formula, case, theory, remark, result
SiH4 adsorbed on Mo(321) precovered with 6.3 Br per nm², 1.11 nm² cell, r²SCAN+rVV10//rev-vdW-DF2, "the same calculation in rev-vdW-DF2 missed its lab check on clean surfaces; the layer rearranges into a higher form than its reference, and a lower one may exist; an adsorbed state may be short-lived; it may split as it lands", adsorption energy E_ads (negative = bound) -1.03 eV
Ni(iPr-amd)2 adsorbed on Al/Ni-terminated NiAl(110) precovered with 1.8 CH3CH(CH2)CH3 per nm², "1.64 nm² cell, iPr-amd: N,N'-diisopropylacetamidinate", rev-vdW-DF2, this method missed its lab check on clean surfaces, adsorption energy E_ads (negative = bound) -1.72 eV; change in E_ads with respect to the pristine surface (positive = less strongly bound) 0.35 eV
SiHCl3 on Ni-terminated δ-Ni2Si(100) (b < a < c setting) with 2.9 CH2CHCH2 nm⁻² preadsorbed, supercell area of 1.05 nm², r²SCAN+rVV10//rev-vdW-DF2, "the same calculation in rev-vdW-DF2 missed its lab check on clean surfaces; the layer rearranges into a higher form than its reference, and a lower one may exist; a pose with a barely broken bond is lower; an adsorbed state may be short-lived", adsorption energy E_ads (negative = bound) -0.74 eV
Ru(EtCp)2 adsorbed on bare wurtzite ZnO(10-10), "adsorbed without dissociation, 0.54/nm²", rev-vdW-DF2//r²SCAN+rVV10, not checked against measurements, adsorption energy (negative if bound) -1.15 eV
"Ta(NMe2)5 adsorbed on Ge(100)-(2×1), with one OH and one H on each dimer, and every OH on the same side of the row", "adsorbed without dissociation, 0.78/nm²", RPBE-D3//r²SCAN+rVV10, "not checked against measurements; at best metastable, as a reacted form is lower in r2SCAN+rVV10", adsorption energy (negative if bound) -0.73 eV
SiH3CH3 adsorbed on Si-terminated NiSi2(111) precovered with 5.2 CH2CHCH2 per nm², 1.15 nm² cell, RPBE//rev-vdW-DF2, the same calculation in rev-vdW-DF2 missed its lab check on clean surfaces; the surface itself rearranges; the layer has a lower arrangement that the search missed; the search may have missed a lower arrangement of the layer, adsorption energy E_ads (negative = bound) 0.14 eV; change in E_ads with respect to the pristine surface (positive = less strongly bound) 0.00 eV
"MgCp2 adsorbed on Si0.5Ge0.5(100), with OH on each dimer's Si and H on its Ge, on alternate sides of the row", "adsorbed without dissociation, 0.82/nm²", rev-vdW-DF2//r²SCAN+rVV10, not checked against measurements; one random arrangement of the alloy, adsorption energy (negative if bound) -0.74 eV
C2H4 on hydroxylated monoclinic HfO2(001) with 7.6 bridging OH per nm², "adsorbed without dissociation, 0.95/nm²", ωB97M-V//r²SCAN+rVV10, not checked against measurements, adsorption energy (negative if bound) -0.45 eV
"AlH(CH3)2 on η2-CuAl(001), Al/Cu termination, axes chosen so that b < c < a", -, RPBE//rev-vdW-DF2, the same calculation in rev-vdW-DF2 missed its lab check, "adsorption energy E_ads (negative = bound) -1.03 eV; formation energy, ΔE_form, using solid Al, CH4 gas and H2 gas as references 0.79 eV"
HI on the (0001) surface of ruthenium precovered with 6.9 chlorine atoms per nm², supercell area of 1.02 nm², r²SCAN+rVV10//rev-vdW-DF2, the same calculation in rev-vdW-DF2 missed its lab check on clean surfaces, adsorption energy E_ads (negative = bound) -0.41 eV
WOCl4 adsorbed on Si-terminated tetragonal WSi2(112) precovered with 5.6 I per nm², 1.24 nm² cell, optB88-vdW//rev-vdW-DF2, "the same calculation in rev-vdW-DF2 missed its lab check on clean surfaces; the surface itself rearranges; the layer rearranges into a higher form than its reference, and a lower one may exist; the layer has a lower arrangement that the search missed; may include a further rebuilding of the surface", adsorption energy E_ads (negative = bound) -0.86 eV
"CO adsorbed on chlorinated α-Al2O3(0001), with 5.1 terminal Cl and 5.1 bridging OH per nm²", "coverage 0.73 per nm², intact", r²SCAN+rVV10, not checked against measurements, adsorption energy (negative if bound) -0.26 eV
"GaMe3 adsorbed on Pt(111), with a quarter layer of O in fcc hollows (2×2)", "coverage 0.94 per nm², intact", r²SCAN+rVV10 in VASP, "not checked against measurements; at best metastable, as a reacted form is lower in r2SCAN+rVV10", adsorption energy (negative if bound) -1.05 eV
cyclo[CH(SiCl3)CHCHCHCH] adsorbed on Si/Ti-terminated Ti5Si3(0001), -, rev-vdW-DF2, this method missed its lab check; the program warned about an electronic state, "adsorption energy E_ads (negative = bound) -2.30 eV; formation energy referenced to gas-phase HCl, SiH4, CH4 and H2 1.14 eV"
AlH3(N(CH3)3) adsorbed on Al-terminated Al3Ti(110) precovered with 15.0 F per nm², supercell area of 1.4 nm², rev-vdW-DF2, this method missed its lab check on clean surfaces; the surface itself rearranges; the layer rearranges into a lower form than its reference; an adsorbed state may be short-lived; it may split as it lands; may include a further rebuilding of the surface, adsorption energy E_ads (negative = bound) -0.81 eV
SiH3CH3 adsorbed on Co/Si-terminated CoSi(100) precovered with 13.7 Si per nm², 1.17 nm² cell, rev-vdW-DF2, this method missed its lab check on clean surfaces, adsorption energy E_ads (negative = bound) -0.33 eV